DFT results

| Crystal | Symmetry | Case | Method | Remark | Result |
|---|---|---|---|---|---|
| aluminum and tungsten co-doped HfO2, antipolar orthorhombic phase (Pbca), at 12.5% and 6.25% of cation sites, respectively | - | unstressed, disorder represented by a single Hf26Al4W2O64 quasirandom cell | r2SCAN+rVV10 | - | volume/cation 31.97 Å3 |
| 4H-SiC | - | nearest-neighbor Ga_Si–F_C pair, 4H polytype, charge +2, on the Si site with 4 C at 1.89 to 1.90 Å and the C site with 4 Si at 1.89 Å, atom: C with 3 Si at 1.85 to 1.88 Å and 1 Ga at 1.93 Å, 1.9 Å from the defect | PBEsol ΔSCF on r2SCAN geometries | such values missed their lab check | C 1s BE shift referenced to the same crystallographic site in the pristine host 0.47 eV; C 1s core-level shift with respect to the site-averaged pristine bulk value 0.49 eV |
| Ir | Fm-3m | cleavage through a sheet of P on Ir sites in the (111) plane, 3.91 P per nm² or 1 per 4 primitive cells of the plane, neutral cell, cut between atomic planes 2.22 Å apart | r²SCAN | not checked against measurements | change in the work of rigid separation from the pure host value, per phosphorus atom -1.33 eV; peak tensile stress in unrelaxed cleavage 34.7 GPa; relative change in cohesive strength (peak traction) vs. the pure crystal -18.2 % |
| the reaction HfCp2N* → HfCp2* + N* on Hf/N-terminated HfN(100) | - | - | optB88-vdW//rev-vdW-DF2 | the same calculation in rev-vdW-DF2 missed its lab check; an adsorbate's ring lies on the surface, and has nearly left its metal; the barrier may be far too high, as the path may not begin at the reactant's lowest pose | forward activation barrier from the adsorbed reactant 2.70 eV |
| the reaction HI* → H* + I* on Al/Co-terminated CoAl(110) precovered with 3.3 I per nm² | - | 0.91 nm² cell | optB88-vdW//rev-vdW-DF2 | the same calculation in rev-vdW-DF2 missed its lab check on clean surfaces' barriers; any barrier to entering the layer is left out; the saddle is mainly another motion than the bond's breaking | ETS − E(gas-phase reactant) -0.76 eV |
| reaction Al(dmap)* → Al* + dmap* on Al-terminated θ-CuAl2(001) precovered with 2.7 dmap per nm² | - | 1.83 nm² cell, dmap: 1-dimethylamino-2-propoxide | harmonic transition-state theory on RPBE//rev-vdW-DF2 | the surface itself rearranges; the layer rearranges into a higher form than its reference, and a lower one may exist; the search may have missed a lower arrangement of the layer; only an estimate, as no saddle converged; may be too fast, as any rise to the separated fragments isn't counted | log10 of the rate constant of the forward reaction in s⁻¹ at 200 °C -9.6; log10 of the rate constant of the forward reaction in s⁻¹ at 300 °C -6.2; log10 of the rate constant of the forward reaction in s⁻¹ at 400 °C -3.8 |
| vapor-phase conversion of InH2F and BH3 into InH3 and BH2F by exchange of ligands | - | - | ωB97M-V//ωB97X-D3(BJ) | not checked against measurements | ΔH_rxn at 298 K -73.8 kJ/mol; ΔG of reaction at 100 °C and 1 bar -73.1 kJ/mol; ΔG of reaction at 200 °C and 1 bar -72.8 kJ/mol; ΔG of reaction at 300 °C and 1 bar -72.4 kJ/mol; ΔG of reaction at 400 °C and 1 bar -71.9 kJ/mol |
| InAl7N8 (indium aluminum nitride) | Cm | P_N, ordered alloy, substitution at a 2a site surrounded by 4 aluminum atoms on average 1.94 Å away, with phosphorus and nitrogen chemical potentials of -1.29 and -0.2 eV referenced to the pure elements | r2SCAN with HSE06 band edges | an unsure finite-size correction; not checked against measurements | defect formation energy at the valence band maximum (q = +5) 2.99 eV |
| germanium (100) surface (2×1) whose dimers each carry one hydrogen atom and one OH group, with all the groups on the same side of the row | - | O atom (in O2; bonded to O, and to Ge of the surface; one of 2 alike) of reacted O2 (inserted into a surface Ge-Ge bond), at a coverage of 0.78/nm² | HSE06 ΔSCF on r2SCAN+rVV10 geometries | not checked against measurements; other products may be lower; less sure, as electrons probably drifted into a level that the hole pulls down | O 1s BE shift from O with 2 bonded H neighbors in H2O vapor -3.76 eV |
| GaN (gallium nitride) | - | nearest-neighbor N_i–Mn_Ga pair, charge +1, spin 2, about Cs symmetry, nucleus: N with 1 N at 1.27 Å, 2 Ga at 2.01 Å and 1 Mn at 2.03 Å, part of the defect, 2.03 Å from the atom with the most spin | DD-PBE0 on HSE06 geometries | a state with opposed spins is lower; not HSE06's ground state | isotropic ¹⁴N hfcc 2.69 MHz; nitrogen-14 anisotropic hyperfine parameter (A∥ − a)/2 4.18 MHz; ¹⁴N quadrupole coupling constant e²qQ/h -1.68 MHz; site spin magnetisation (Voronoi-cell integration) 0.208 electrons |
| reaction Ni(CH2CHCH2)(Cp)* → Ni(CH2CHCH)(Cp)* + H* on Si-terminated NiSi2(111) precovered with 5.2 CH3 per nm² | - | A = 1.15 nm² | harmonic transition-state theory on r2SCAN+rVV10//rev-vdW-DF2 | the same calculation in rev-vdW-DF2 missed its lab check on clean surfaces' barriers; may be too fast, as any rise to the separated fragments isn't counted | log10 of the rate constant of the forward reaction in s⁻¹ at 200 °C 1.4; log10 of the rate constant of the forward reaction in s⁻¹ at 300 °C 3.5; log10 of the rate constant of the forward reaction in s⁻¹ at 400 °C 5.0; common logarithm of the reaction probability per surface collision from the gas phase at 300 °C, layer blocking not included -8.1 |
| hydroxylated wurtzite ZnO(0001) with a bridging OH density of 5.6 × 10¹⁴ cm⁻² | - | surface Zn atom (bonded to 4 O; 1.3 Å below the adsorbate-free surface's top heavy atom; one of 2 alike) beside intact adsorbed BF3, at a coverage of 0.92/nm² | r2SCAN on r2SCAN+rVV10 geometries | the slab has an unscreened polarization field; a bond of the surface opens | Zn Bader charge (ground state) 1.30 e; q_Bader(Zn) with the core hole (hole charge included) 1.88 e; initial-state Zn 2p3/2 CLS range over like atoms (max − min) 0.23 eV |
| hydroxylated monoclinic HfO2(001), with 7.6 bridging OH per nm², then modified (OH replaced by F: 5.7 per nm²) | - | recoil ejection of Hf from the surface, kick along the outward normal to the Hf atom, which has 4 Hf-O and 2 Hf-F bonds to the surface and lies 1.16 Å below the highest atom, 1.06 nm² cell at 0 K, one trajectory after a recoil of 21.52 eV, the departing fragment being the kicked atoms with any ligands that hung on them, less any that have broken away | r2SCAN molecular dynamics | may be off, as the trajectory didn't conserve energy well | decelerating force on the departing fragment at 281.5 fs 3.28 eV/Å; decelerating force on the departing fragment at 310 fs -2.11 eV/Å; decelerating force on the departing fragment at 334 fs 2.84 eV/Å |
| a-In–Ga–Zn–O with cation ratio In:Ga:Zn = 1:3:2 | - | O atom (bonded to 3 In and 1 Zn at 1.98 to 2.21 Å), no defects, quench #6 | r²SCAN | such values missed their lab check; a learned potential made the glass; the sign means little, as η is near 1 | nuclear quadrupole coupling constant C_Q of ¹⁷O 2.23 MHz; EFG asymmetry parameter η 0.90 |
| the reaction Rh(hfac)(CO)2* → Rh(hfac)(CO)* + CO* on Rh(111) precovered with 15.9 Zn per nm² | - | 1.57 nm² cell, hfac: hexafluoroacetylacetonate | RPBE//rev-vdW-DF2 | the barrier may be too high, as the path starts above the reactants' lowest state; the reactant is unbound in this method, so this means little | forward activation barrier from the adsorbed reactant 0.27 eV |
| gas-phase ion-pair formation e⁻ + MgCp2(NH3) → MgCp(NH3)⁺ + Cp⁻ + e⁻ | - | - | PBE0-D3(BJ)//ωB97X-D3(BJ) | not checked against measurements | thermochemical reaction threshold ΔE(0 K) 6.28 eV |
| monoclinic ZrO2 | - | Os_Zr, charge +1, spin 3/2, about C1 symmetry, nucleus: O with 1 Os at 1.94 Å and 2 Zr at 2.12 to 2.13 Å, 1.94 Å from the atom with the most spin | DD-PBE0 on HSE06 geometries | - | isotropic ¹⁷O hyperfine constant A_iso -3.22 MHz; A_dip(¹⁷O) (A∥ = A_iso + 2A_dip) -3.80 MHz; electric quadrupole interaction constant eQV_zz/h of O-17 -4.02 MHz; site spin magnetisation (Voronoi-cell integration) 0.110 electrons |
| SiBr2CH3* → SiBrCH3* + Br* on the Mo/Si-terminated (110) surface of tetragonal MoSi2 | - | - | optB88-vdW//rev-vdW-DF2 | the same calculation in rev-vdW-DF2 missed its lab check; no saddle, and the path may rise further | E_max(proposed path) − E(adsorbed reactant) 0.11 eV |
| Ni(cyclo[CCHCHCHCH])(CH2CHCH2)* → Ni(CH2CHCH2)* + cyclo[CCHCHCHCH]* on Al-terminated Ni2Al3(10-11) | - | - | RPBE//rev-vdW-DF2 | this method puts whole depositions too far uphill; an adsorbate's ring lies on the surface, and has nearly left its metal | reaction energy with each species adsorbed separately -0.46 eV |
| clean Cu2O(111) surface | - | surface Cu atom (bonded to O, and to N of the adsorbate; 0.5 Å below the adsorbate-free surface's top heavy atom) beside intact adsorbed pyridine, at a coverage of 0.81/nm² | r2SCAN+rVV10 | another termination may be more stable; the surface is metastable, as it has a lower form; includes a rearrangement of the slab | d_Cu-O 1.84 angstrom; d(Cu–N_ads) 1.88 angstrom |
| amorphous Ga-Zn-O with Ga:Zn = 2:1 | - | O atom (bonded to 2 Ga and 1 Zn; 2.82 Å from the defect) at an O vacancy (charge 0; the missing O was bonded to 2 Ga and 1 Zn; nearest metals Ga at 1.4 Å, Ga at 1.5 Å, Zn at 2.1 Å, Zn at 3.1 Å and Ga at 3.1 Å) | r²SCAN | not checked against measurements; a learned potential made the glass; with the core hole its sign may differ | initial-state ΔBE(O 1s) vs. the O mean in the defect-free film -0.12 eV; ΔEB(O 1s, initial state) with respect to the same site in the defect-free cell -0.15 eV |
| WN | Pm-3m | Cl trapped at a vacancy of N, Cl next to 4 W and 8 N, including the vacancy's formation, Cl taken from HCl with release of H2, removed N referred to the pure element | r²SCAN | not checked against measurements | solution energy without ZPE correction 3.93 eV; heat of solution with zero-point correction 3.95 eV |
| (001)Si/HfO2 structure | - | added B atom (bonded to 1 O at 1.36 Å and 2 Si at 2.08 Å; 0.9 Å into the Si from the interface) at a Si dangling bond (backed by two Si and one O) with B in place of the Si (charge 0; 0.9 Å into the Si from the interface) in a stack | PBEsol ΔSCF on HSE06 geometries | atoms' shifts narrowly missed their lab check; one small model of the interface | Si-VBM-referenced B 1s binding energy Eb with single-line calibration to experiment 190.30 eV |
| Aurivillius-phase SrBi2Ta2O9 | Cmc21 | Cr on Bi's site | r2SCAN with HSE06 band edges | less sure for a partly filled d or f shell; the host's gap is unsure; this method missed its lab check | (0/3+) charge transition level above the VBM 1.88 eV; (0/3+) charge transition level below the CBM 1.89 eV; acceptor ionization energy (-/0) 3.13 eV; (-/0) charge transition level below the CBM 0.64 eV |